When a pair made of a hydrogen interstitial and a nitrogen interstitial in monoclinic hafnium(IV) oxide (#14) (net spin moment: 0 μB for charge +2, 1 μB for charge +1, metastable defect configuration for charge +1) is calculated with r2SCAN (remark: one charge is never the lowest (negative U)), the total mass-weighted distortion ΔQ (+2/+1) is 6.13 amu^½ Å and the largest atomic displacement between the +2 and +1 charge states is 1.34 Å.